* rhombohedral MoPd₄ intermetallic [#166], (0001) slab: r2SCAN specific surface energy 1.37 J m-2
* Na5V2N5 [C2/m], (001) surface: r2SCAN specific surface energy 0.78 J m-2
* Eu2Zn2As3 [C2/m], (20-3) surface: r2SCAN+rVV10 specific surface energy 0.78 J m-2
* rhombohedral ordered MgTe₀.₅Se₀.₅ (011̄8) [#160]: r2SCAN specific surface energy 0.42 J m-2
* orthorhombic Ti₃SiO (131) [#63]: r2SCAN+rVV10 specific surface energy 2.19 J m-2
* monoclinic Ga₂₄Si₅CO₄₈ (101) [#10]: r2SCAN specific surface energy 1.09 J m-2
* tetragonal HfCuSiAs (113) [#129]: r2SCAN+rVV10 specific surface energy 1.75 J m-2
* orthorhombic vanadium silicide (V₅Si₄) [#62], (130) slab: r2SCAN specific surface energy 2.27 J m-2
* orthorhombic TaVNi intermetallic [#38], (013) slab, nonmagnetic calculation: r2SCAN specific surface energy 2.86 J m-2
* tetragonal Ag₂CdSiTe₄ (001) [#121]: r2SCAN+rVV10 specific surface energy 0.33 J m-2
* monoclinic TiTaMo intermetallic [#12], (112̄) slab: r2SCAN+rVV10 specific surface energy 2.83 J m-2
* tetragonal HfTi₂Al₅ intermetallic [#139], (116) slab: r2SCAN specific surface energy 1.86 J m-2
* monoclinic Ta₁₁Al₄ intermetallic [#10], (100) slab: r2SCAN specific surface energy 2.61 J m-2
* rhombohedral strontium gallium nitride (Sr₆Ga₅N) [#167], (101̄1) slab: r2SCAN specific surface energy 0.78 J m-2
* cubic hafnium vanadium nitride (Hf₃V₃N) [#227], (111) slab: r2SCAN+rVV10 specific surface energy 2.36 J m-2
* orthorhombic Sc₆Pt₅ intermetallic [#71], (100) slab: r2SCAN+rVV10 specific surface energy 1.52 J m-2
* orthorhombic CeSiO (021) [#63]: r2SCAN specific surface energy 0.89 J m-2
* MnFe4Ga [P-1], (-221) surface: r2SCAN specific surface energy 2.05 J m-2
* orthorhombic zirconium titanium sulfide (ZrTi₂S) [#63], (010) slab: r2SCAN specific surface energy 1.80 J m-2
* YAu [Cmcm], (110) surface: r2SCAN+rVV10 specific surface energy 1.39 J m-2
* tetragonal La₂AgIn₈ intermetallic [#123], (001) slab: r2SCAN specific surface energy 0.78 J m-2
* orthorhombic magnesium vanadium oxide (MgVO₃) [#63], (010) slab: r2SCAN specific surface energy 0.88 J m-2
* tetragonal Zn₈GaSi₇Sb₁₆ (213) [#82]: r2SCAN specific surface energy 0.67 J m-2
* orthorhombic gadolinium lutetium aluminum oxide (Gd₁₁LuAl₂₀O₄₈) [#22], (011) slab: r2SCAN specific surface energy 1.69 J m-2